formula, case, theory, remark, result
clean 2×1-reconstructed Si(001) with two top layers of Ge, "neutral C atom on Si's site, 2.36 nm² cell", r2SCAN+rVV10, this method missed its lab check, "segregation energy to the 3rd atomic layer from the 9th, between the dimer rows (negative = energetically favored) 0.40 eV; E(layer 3, under a dimer row) − E(layer 9) -0.42 eV; segregation energy from layer 9 to layer 4 (between dimer rows), negative if favorable 0.08 eV; E_seg(9→4), site below a dimer row, negative = favourable -0.54 eV; E_seg(9→6), negative = favourable -0.06 eV"
clean 2×1-reconstructed Si(001) with two top layers of Ge, "neutral As atom on Si's site, 2.36 nm² cell", HSE06-D3(BJ)//r2SCAN+rVV10, "r2SCAN+rVV10 missed its lab check; the reference has a trapped carrier, so it depends on that one's depth", "segregation energy to the 3rd atomic layer from the 9th, between the dimer rows (negative = energetically favored) -0.21 eV; E(layer 3, under a dimer row) − E(layer 9) -0.49 eV; segregation energy from layer 9 to layer 4 (between dimer rows), negative if favorable -0.19 eV; E_seg(9→6), negative = favourable -0.16 eV"